DFT results

Compound; Space group; Functional; Remark; ΔE_mix vs. P42/mmc LiCuS and P42/mmc LiAgS [meV/atom]
Li₄CuAg₃S₄; I4̄2m; HSE; doubtful: it includes the strain energy of another functional's geometry; 4.076